We ran r²SCAN on the (01-12) AlVO4 surface in P3121, #152 and found that its ionization energy is 8.21 eV.
We ran the study of adsorption in HSE06+D4 (starting from r2SCAN+rVV10's structures) on the (0001) InP3 surface in R-3m, #166 and found that its adsorption energy of H by HSE06+D4 is -0.07 eV, its adsorption energy of CH3 by HSE06+D4 is 0.16 eV and its adsorption energy of H less that of CH3 by HSE06+D4 is -0.23 eV.
When K2Hf4Sb4ON in P4/mmm, #123 is calculated with r²SCAN, the formation energy is -1.20 eV/atom.
We ran r²SCAN on NaNi2SbTe2 in P63/mmc, #194 and found that its calculated band gap is 0.00 eV.